DFT results

Formula	Space group	Method	Transverse elastic wave velocity in the polycrystal [km/s]	Debye temperature ΘD from the average sound velocity [K]
TiTaNb3C4	Cm	PET-OMat-S (machine-learned potential)	4.178	596.5
Nb1 Ta1 W7	Fmm2	MACE-MPA-0 (machine-learned potential)	2.762	362.1
TaV3B4	Cm	PET-MAD-S 1.6 (machine-learned potential)	5.148	792.3
Ge2 O8 Si1 Ti1	Pmmm	rigid-ion Morse (force field)	5.356	841.4